Computed values

HSE12 gives FeNi$_{7}$B$_{4}$ (Cmm2, No. 35) (+4.5% shear deformation between [001] and [010]) a calculated band gap of 0.00 eV.